First-principles data

formula; system; method; remark; result
the 180° domain wall on (21-30) in wurtzite AlN; an IDB* with a kink every 2½ cells, whose step moves those kinks, at +3% biaxial strain across the polar axis; HSE06 on r2SCAN+rVV10 geometries; "not checked against measurements; small changes of the gap are unreliable"; "calculated E_gap (of a single domain, on the supercell's k-mesh) 4.99 eV; calculated E_gap (with the walls, on the supercell's k-mesh) 4.89 eV; VBM energy measured from the VBM of a single domain 0.07 eV; change in conduction band minimum from the single-domain value -0.03 eV"
charge-compensated Cd-doped HfO₂, space group Pbcn (No. 60), 6.25% cation-site doping, 3.12% of O sites vacant; stress-free, one quasi-random Hf30Cd2O62 cell; HSE06 on r2SCAN+rVV10 geometries; not checked against measurements; calculated E_gap (counting any defect levels) 4.49 eV
cation–anion codoped Pca2₁ HfO₂ (La on 12.5% of cation sites, F on 6.25% of anion sites); stress-free, one quasi-random Hf28La4O60F4 cell; HSE06 on r2SCAN+rVV10 geometries; not checked against measurements; calculated E_gap (counting any defect levels) 5.91 eV
polar orthorhombic (Pca21) HfO₂ with Ti on 6.25% of the cation sites; (111) film at +3% biaxial strain, one quasi-random Hf30Ti2O64 cell, lowest unconstrained path found for polarization reversal in 32 formula units; HSE06 on r2SCAN+rVV10 geometries; the saddle is unconfirmed; calculated E_gap (at the transition state) 5.13 eV
B-doped wurtzite AlN with B on 4.17% of cation sites; (0001) film at +2% biaxial strain, one quasi-random Al46B2N48 cell, uniform polarization reversal through the layered hexagonal structure; HSE06 on r2SCAN+rVV10 geometries; -; calculated E_gap (at the transition state) 4.63 eV
NdLuO₃ in the hexagonal 4H structure; stress-free, space group P1; HSE06 on r2SCAN+rVV10 geometries; "not checked against measurements; the 4H hexagonal cell is probably only metastable; the 4H hexagonal cell is partly reconstructed; the 4H hexagonal cell's phonons weren't tested; 4f levels left out"; calculated E_gap 5.58 eV
anatase-structured TiO₂; (001) film at 0% biaxial strain, space group I41/amd; HSE06 on r2SCAN+rVV10 geometries; not checked against measurements; calculated E_gap 3.69 eV
Sr₃Zr₂O₇ member of the Ruddlesden-Popper homologous series; (001) film at -2% biaxial strain, space group Cmc21; DD-PBE0 on r2SCAN+rVV10 geometries; not checked against measurements; calculated E_gap 6.03 eV
Ca/Hf co-substituted wurtzite GaN with cation-site fractions of 12.5% Ca and 12.5% Hf; stress-free, one quasi-random Ga36Ca6Hf6N48 cell; HSE06; this method missed its lab check; calculated E_gap (counting any defect levels) 2.37 eV
monoclinic (P21/c) ZrO₂ where Gd and Ge occupy 12.5% and 6.25% of the cation sites and compensating vacancies occupy 3.12% of the O sites; stress-free, one quasi-random Zr26Gd4Ge2O62 cell; HSE06; "not checked against measurements; 4f levels left out"; calculated E_gap (counting any defect levels) 5.08 eV
O-deficient, Bi-doped monoclinic Hf₀.₅Zr₀.₅O₂ (P21/c), 12.5% of cation sites holding Bi and 3.12% of O sites empty for charge neutrality; stress-free, one quasi-random Hf14Zr14Bi4O62 cell; PBEsol; not checked against measurements; calculated E_gap (counting any defect levels) 2.46 eV
C-doped m-Hf₀.₅Zr₀.₅O₂ (P21/c), 12.5 cat% C; stress-free, one quasi-random Hf14Zr14C4O64 cell; HSE06; not checked against measurements; calculated E_gap (counting any defect levels) 4.46 eV
planar-constrained hexagonal h-GaN with 8.33% of the cations replaced by B; clamped to the wurtzite phase's (0001) plane at +3% biaxial strain, one quasi-random Ga44B4N48 cell; LDA; the same calculation in HSE06 missed its lab check; calculated E_gap (counting any defect levels) 2.10 eV
antipolar orthorhombic (Pbca) HfO2 with Al on 12.5% of the cation sites and compensating vacancies on 3.12% of the O sites, with the dopants filling adjacent cation planes in turn, normal to the polar phase's b axis; stress-free, Hf28Al4O62 cell; HSE06 on r2SCAN+rVV10 geometries; not checked against measurements; calculated E_gap (counting any defect levels) 5.61 eV
vacancy-compensated Mg-doped wurtzite Al₀.₇₅Sc₀.₂₅N (Mg on 12.5% of cation sites, vacancies on 4.17% of N sites); stress-free, one quasi-random Al30Sc12Mg6N46 cell, uniform polarization reversal through the layered hexagonal structure; HSE06 on r2SCAN+rVV10 geometries; -; calculated E_gap (at the transition state) 1.46 eV
(La, Na) co-doped SrTiO₃ perovskite (1 La and 1 Na on Sr sites per 4 f.u.); lowest arrangement found, stress-free, space group P1; DD-PBE0 on r2SCAN+rVV10 geometries; "not checked against measurements; its symmetry isn't settled"; calculated E_gap 3.56 eV
wurtzite ZnO with Li on 4.17% of the cation sites and Ga on 4.17% of the cation sites; stress-free, one quasi-random Zn44Li2Ga2O48 cell; HSE06; this method missed its lab check; calculated E_gap (counting any defect levels) 2.51 eV
layered hexagonal (held flat) Al0.67Sc0.33N with B on 16.7% of the cation sites; clamped to the wurtzite phase's (0001) plane at +2% biaxial strain, one quasi-random Al24Sc16B8N48 cell; PBEsol; the same calculation in HSE06 missed its lab check; calculated E_gap (counting any defect levels) 1.51 eV
polar orthorhombic (Pca21) Hf₀.₅Zr₀.₅O₂ with Si on 6.25% of the cation sites; (001) film at -3% biaxial strain, one quasi-random Hf15Zr15Si2O64 cell, lowest unconstrained path found for polarization reversal in 32 formula units; HSE06 on r2SCAN+rVV10 geometries; -; calculated E_gap (at the transition state) 5.45 eV
polar orthorhombic (Pca21) Hf0.5Zr0.5O2 with Co on 6.25% of the cation sites and compensating vacancies on 3.12% of the O sites; stress-free, one quasi-random Hf15Zr15Co2O62 cell; HSE06; not checked against measurements; calculated E_gap (counting any defect levels) 4.25 eV
antiparallel bilayer of boron phosphide on WS2 in AbA Cb stacking; sites lettered from the bottom, anions in capitals, strained to a common lattice; rev-vdW-DF2 with spin-orbit coupling; not checked against measurements; calculated E_gap 0.83 eV
polar orthorhombic (Pca21) Hf0.5Zr0.5O2 with Sr on 6.25% of the cation sites and compensating vacancies on 3.12% of the O sites; stress-free, one quasi-random Hf15Zr15Sr2O62 cell, uniform polarization reversal with oxygen crossing the cation planes, through Pbcm; HSE06 on r2SCAN+rVV10 geometries; -; calculated E_gap (at the transition state) 5.01 eV
antipolar o-ZrO₂ (Pbca) with 3.12% Zn cation substitution compensated by 1.56% vacancies on the O sublattice; stress-free, one quasi-random Zr31ZnO63 cell; HSE06 on r2SCAN+rVV10 geometries; not checked against measurements; calculated E_gap (counting any defect levels) 5.11 eV
polar Pca2₁ HfO₂ with cation-site fractions of 3.12% Gd and 3.12% Nb; stress-free, one quasi-random Hf30GdNbO64 cell, uniform polarization reversal with the polar and spacer layers swapping roles; HSE06 on r2SCAN+rVV10 geometries; "another path to the same state is lower; 4f levels left out"; calculated E_gap (at the transition state) 5.07 eV